According to rev-vdW-DF2, HCN_ad on the Si-terminated (112) facet of tetragonal WSi2 in the presence of 14.5 preadsorbed silicon atoms per nm² (1.24 nm² cell) (remark: an adsorbed state may be short-lived; the search may have missed a lower arrangement of the layer) has a shortest bond from adsorbate C to surface Si of 1.96 Å, a shortest bond from adsorbate N to surface Si of 1.76 Å, a C-H bond length within the adsorbate of 1.11 Å and a C-N bond length within the adsorbate of 1.27 Å. At the rev-vdW-DF2 level, C2H2 adsorbed on Ru/Si-terminated CsCl-type RuSi(110) precovered with 14.4 Si per nm² (0.97 nm² cell) (remark: the surface itself rearranges; an adsorbed state may be short-lived) shows a shortest bond from adsorbate C to surface Si of 1.92 Å, a C-H bond length within the adsorbate of 1.10 Å and a C-C bond length within the adsorbate of 1.56 Å.